Calculated properties

Formula  Symmetry  Theory  Result
hexagonal RbNbS2  No. 194  DFT (r2SCAN)  density 4.74 g/cm^3; energy relative to competing phases 61 meV per atom; cohesive energy of the solid 4.61 eV/atom
monoclinic Tl2ZrSnS4  No. 15  r2SCAN+rVV10  density 6.23 g/cm^3; energy relative to competing phases 4 meV per atom; cohesive energy of the solid 4.30 eV/atom
trigonal Be12GeSi8B3C9N3  No. 157  DFT (r2SCAN)  density 3.09 g/cm^3; energy relative to competing phases 97 meV per atom; cohesive energy of the solid 5.56 eV/atom
orthorhombic CrVO4  Cmcm  r2SCAN+U  density 4.01 g/cm^3; energy relative to competing phases -6 meV per atom
monoclinic Ba5Sr3Ca8Si8  No. 6  r2SCAN+rVV10  density 3.27 g/cm^3; energy relative to competing phases 5 meV per atom; cohesive energy of the solid 3.60 eV/atom
rhombohedral Sc13Hf15N29  No. 160  r2SCAN+rVV10  density 9.30 g/cm^3; energy relative to competing phases 31 meV per atom; cohesive energy of the solid 7.30 eV/atom; density of states at the Fermi level 0.19 per eV per atom
monoclinic AgScSCl2  No. 11  DFT (r2SCAN)  density 3.55 g/cm^3; energy relative to competing phases 52 meV per atom; cohesive energy of the solid 4.15 eV/atom
LiMgSb  P42/mmc  r2SCAN+rVV10  density 3.52 g/cm^3; energy relative to competing phases 17 meV per atom; cohesive energy of the solid 2.74 eV/atom